Calculated properties

r2SCAN ΔSCF on r2SCAN+rVV10 geometries gives a surface Ir atom (bonded to 9 Ir, and to N of the adsorbate; 0.1 Å above the adsorbate-free surface's top heavy atom; one of 3 alike) beside the adsorbed product of the step NMe2* → NMe* + CH3* (earlier: NMe2 is adsorbed alone) on clean Ir(111) (surface coverage 0.98 nm⁻²) (remark: its lab check passed, but had no case like this; the product may have lower forms) an Ir 4f7/2 BE (vs. E_F, one-point calibration to experiment) of 60.58 eV, an Ir 4f7/2 binding energy shift relative to the substrate peak of -0.23 eV, an initial-state contribution to the substrate-referenced iridium 4f7/2 binding-energy shift of -0.30 eV and a final-state contribution to the Ir 4f7/2 core-level shift relative to the substrate peak of 0.07 eV.